Calculated properties

a Si dangling bond (backed by two Si and one Ge) near the interface of SiO2 on Si0.75Ge0.25(110) strained to Si, 0.8 Å into the Si0.75Ge0.25 from interface 2, total charge +1, reaction: Si-H + H in a bond of the channel → bare Si + H2 by HSE (remark: one path at one site in one model; an end point may not be fully relaxed; the reactants have a lower arrangement; this method missed its lab check) → energy of the initial configuration referenced to the lone neutral dangling bond, a free H2 molecule and a hole at the Si0.75Ge0.25 VBM 0.09 eV